formula; system; theory; solution energy of W [eV]; solution energy of W at the solubility limit [eV]; ΔV_rel(W) [Å^3]
orthorhombic V₂C; dilute W solute; r2SCAN; 0.14; 0.17; 2.4